First-principles data

At the r2SCAN level, Sc<sub>4</sub>Zr<sub>11</sub>GeS<sub>30</sub> (C2/m) shows a modulus of elasticity in shear of 21 GPa and a Young's modulus (Y) of 53 GPa.

According to HSE06, ScOI (P6cc) has a calculated minimum vertical gap between the valence and conduction bands of 4.13 eV, a calculated SOC-corrected band gap of 3.88 eV, a density ρ of 3.45 g/cm3 and an E<sub>compound</sub> − E<sub>competing</sub> phases of 96 meV atom⁻¹.